Simulation summary

## Sc3AuSi3 (C2/m)
r²SCAN results
bare intraband plasma frequency ħω_p: 2.17 eV
smallest eigenvalue of the unscreened plasma frequency tensor: 1.89 eV
lowest plasmon frequency: 15.56 eV
solar absorptance αs (opaque): 48 %
luminous transmittance T_lum for a 10 nm thin film: 26 %
width of the photon-energy range with hyperbolic dispersion: 0.00 eV

## tetragonal Al3MgBa2Ge4 (P-4m2, tetragonal)
r²SCAN results
bare intraband plasma frequency ħω_p: 4.84 eV
smallest eigenvalue of the unscreened plasma frequency tensor: 1.01 eV
lowest plasmon frequency: 12.57 eV
solar absorptance αs (opaque): 45 %
luminous transmittance T_lum for a 10 nm thin film: 22 %
width of the photon-energy range with hyperbolic dispersion: 0.63 eV

## hexagonal ZnTi4C3 (P6_3/mmc, hexagonal)
r²SCAN results
bare intraband plasma frequency ħω_p: 3.24 eV
smallest eigenvalue of the unscreened plasma frequency tensor: 1.70 eV
lowest plasmon frequency: 12.40 eV
solar absorptance αs (opaque): 47 %
luminous transmittance T_lum for a 10 nm thin film: 28 %
width of the photon-energy range with hyperbolic dispersion: 0.00 eV

## tetragonal ZnAu5Mg (P4/mmm, tetragonal)
r²SCAN results
bare intraband plasma frequency ħω_p: 7.67 eV
smallest eigenvalue of the unscreened plasma frequency tensor: 7.16 eV
plasmonic FOM (−Re ε/Im ε) at 633 nm: 2.3
solar absorptance αs (opaque): 19 %
luminous transmittance T_lum for a 10 nm thin film: 41 %
width of the photon-energy range with hyperbolic dispersion: 0.00 eV

## hexagonal InCu3Mg2 (P6_3/mmc, hexagonal)
r²SCAN results
bare intraband plasma frequency ħω_p: 5.53 eV
smallest eigenvalue of the unscreened plasma frequency tensor: 4.97 eV
lowest plasmon frequency: 12.11 eV
plasmonic FOM (−Re ε/Im ε) at 633 nm: 0.53
solar absorptance αs (opaque): 28 %
luminous transmittance T_lum for a 10 nm thin film: 18 %

## orthorhombic CoHfSi3 (Cmmm, orthorhombic)
r²SCAN results
bare intraband plasma frequency ħω_p: 3.79 eV
smallest eigenvalue of the unscreened plasma frequency tensor: 2.19 eV
lowest plasmon frequency: 19.78 eV
solar absorptance αs (opaque): 48 %
luminous transmittance T_lum for a 10 nm thin film: 23 %
width of the photon-energy range with hyperbolic dispersion: 0.00 eV

## tetragonal ZnAu (I4_1/amd, tetragonal)
r²SCAN results
bare intraband plasma frequency ħω_p: 7.51 eV
smallest eigenvalue of the unscreened plasma frequency tensor: 5.58 eV
plasmonic FOM (−Re ε/Im ε) at 633 nm: 0.86
solar absorptance αs (opaque): 27 %
luminous transmittance T_lum for a 10 nm thin film: 19 %
width of the photon-energy range with hyperbolic dispersion: 0.04 eV

## Sr2AgSn (P4/mmm)
r²SCAN results
bare intraband plasma frequency ħω_p: 3.60 eV
smallest eigenvalue of the unscreened plasma frequency tensor: 2.63 eV
lowest plasmon frequency: 8.54 eV
plasmonic FOM (−Re ε/Im ε) at 633 nm: 0.45
solar absorptance αs (opaque): 42 %
luminous transmittance T_lum for a 10 nm thin film: 39 %

## orthorhombic PdIrLa (Imma, orthorhombic)
r²SCAN results
bare intraband plasma frequency ħω_p: 3.46 eV
smallest eigenvalue of the unscreened plasma frequency tensor: 3.16 eV
lowest plasmon frequency: 10.73 eV
plasmonic FOM (−Re ε/Im ε) at 633 nm: 0.16
solar absorptance αs (opaque): 41 %
luminous transmittance T_lum for a 10 nm thin film: 21 %

## rhombohedral IrLaBa2 (R3m, rhombohedral)
r²SCAN results
bare intraband plasma frequency ħω_p: 1.78 eV
smallest eigenvalue of the unscreened plasma frequency tensor: 1.67 eV
lowest plasmon frequency: 8.62 eV
solar absorptance αs (opaque): 54 %
luminous transmittance T_lum for a 10 nm thin film: 41 %
width of the photon-energy range with hyperbolic dispersion: 0.00 eV

## monoclinic Bi5GaPd4 (C2/m, monoclinic)
r²SCAN results
bare intraband plasma frequency ħω_p: 4.11 eV
smallest eigenvalue of the unscreened plasma frequency tensor: 2.98 eV
lowest plasmon frequency: 11.48 eV
plasmonic FOM (−Re ε/Im ε) at 633 nm: 0.33
solar absorptance αs (opaque): 37 %
luminous transmittance T_lum for a 10 nm thin film: 22 %

## hexagonal GaIr2Mg4Si (P-6m2, hexagonal)
r²SCAN results
bare intraband plasma frequency ħω_p: 5.21 eV
smallest eigenvalue of the unscreened plasma frequency tensor: 2.21 eV
lowest plasmon frequency: 16.11 eV
solar absorptance αs (opaque): 47 %
luminous transmittance T_lum for a 10 nm thin film: 31 %
width of the photon-energy range with hyperbolic dispersion: 0.00 eV

## tetragonal InAu2Ca5 (I4/mcm, tetragonal)
r²SCAN results
bare intraband plasma frequency ħω_p: 2.54 eV
lowest plasmon frequency: 10.39 eV
plasmonic FOM (−Re ε/Im ε) at 633 nm: 0.80
solar absorptance αs (opaque): 34 %
luminous transmittance T_lum for a 10 nm thin film: 39 %
width of the photon-energy range with hyperbolic dispersion: 0.00 eV

## orthorhombic CuTlTeSe3 (Cmcm, orthorhombic)
r2SCAN+rVV10 results
bare intraband plasma frequency ħω_p: 3.37 eV
smallest eigenvalue of the unscreened plasma frequency tensor: 1.58 eV
lowest plasmon frequency: 17.22 eV
solar absorptance αs (opaque): 47 %
luminous transmittance T_lum for a 10 nm thin film: 23 %
width of the photon-energy range with hyperbolic dispersion: 0.31 eV

## cubic VBaO3
r2SCAN+U results
bare intraband plasma frequency ħω_p: 3.10 eV
lowest plasmon frequency: 1.24 eV
above-plasmon transparency window width: 0.97 eV
solar absorptance αs (opaque): 69 %
luminous transmittance T_lum for a 10 nm thin film: 76 %
average imaginary part of the interband relative permittivity (800–2500 nm): 0.08

## tetragonal W2LaGe2C (P4/mmm, tetragonal)
r²SCAN results
bare intraband plasma frequency ħω_p: 3.82 eV
smallest eigenvalue of the unscreened plasma frequency tensor: 3.09 eV
lowest plasmon frequency: 17.43 eV
solar absorptance αs (opaque): 48 %
luminous transmittance T_lum for a 10 nm thin film: 21 %
width of the photon-energy range with hyperbolic dispersion: 0.00 eV

## tetragonal Cu5Rh4 (I4/mmm, tetragonal)
r²SCAN results
bare intraband plasma frequency ħω_p: 4.37 eV
lowest plasmon frequency: 22.57 eV
plasmonic FOM (−Re ε/Im ε) at 633 nm: 0.61
solar absorptance αs (opaque): 27 %
luminous transmittance T_lum for a 10 nm thin film: 18 %
width of the photon-energy range with hyperbolic dispersion: 0.00 eV

## BaCaRu2Ge2 (P4mm)
r²SCAN results
bare intraband plasma frequency ħω_p: 1.92 eV
smallest eigenvalue of the unscreened plasma frequency tensor: 1.85 eV
lowest plasmon frequency: 12.18 eV
solar absorptance αs (opaque): 55 %
luminous transmittance T_lum for a 10 nm thin film: 34 %
width of the photon-energy range with hyperbolic dispersion: 0.00 eV

## orthorhombic Al9Pd2La3 (Immm, orthorhombic)
r²SCAN results
bare intraband plasma frequency ħω_p: 2.88 eV
smallest eigenvalue of the unscreened plasma frequency tensor: 2.38 eV
lowest plasmon frequency: 13.46 eV
plasmonic FOM (−Re ε/Im ε) at 633 nm: 0.09
solar absorptance αs (opaque): 41 %
luminous transmittance T_lum for a 10 nm thin film: 19 %

## PdAg4Au (C2/m)
r²SCAN results
bare intraband plasma frequency ħω_p: 7.06 eV
smallest eigenvalue of the unscreened plasma frequency tensor: 6.62 eV
plasmonic FOM (−Re ε/Im ε) at 633 nm: 1.0
solar absorptance αs (opaque): 26 %
luminous transmittance T_lum for a 10 nm thin film: 39 %
width of the photon-energy range with hyperbolic dispersion: 0.00 eV

## monoclinic Pt2Y3Ca2 (C2/m, monoclinic)
r²SCAN results
bare intraband plasma frequency ħω_p: 2.17 eV
smallest eigenvalue of the unscreened plasma frequency tensor: 1.64 eV
lowest plasmon frequency: 11.46 eV
plasmonic FOM (−Re ε/Im ε) at 633 nm: 0.39
solar absorptance αs (opaque): 42 %
luminous transmittance T_lum for a 10 nm thin film: 35 %

## orthorhombic PtRhBa (Imma, orthorhombic)
r²SCAN results
bare intraband plasma frequency ħω_p: 3.97 eV
smallest eigenvalue of the unscreened plasma frequency tensor: 3.82 eV
plasmonic FOM (−Re ε/Im ε) at 633 nm: 0.25
solar absorptance αs (opaque): 43 %
luminous transmittance T_lum for a 10 nm thin film: 28 %
width of the photon-energy range with hyperbolic dispersion: 0.00 eV

## cubic Fe4SmP12 (Im-3, cubic)
r²SCAN results
bare intraband plasma frequency ħω_p: 1.57 eV
lowest plasmon frequency: 21.18 eV
solar absorptance αs (opaque): 57 %
luminous transmittance T_lum for a 10 nm thin film: 24 %
average imaginary part of the interband relative permittivity (800–2500 nm): 4.5

## cubic Ga12NiEr4 (Im-3m, cubic)
r²SCAN results
bare intraband plasma frequency ħω_p: 3.49 eV
lowest plasmon frequency: 14.64 eV
plasmonic FOM (−Re ε/Im ε) at 633 nm: 0.16
solar absorptance αs (opaque): 32 %
luminous transmittance T_lum for a 10 nm thin film: 13 %
average imaginary part of the interband relative permittivity (800–2500 nm): 65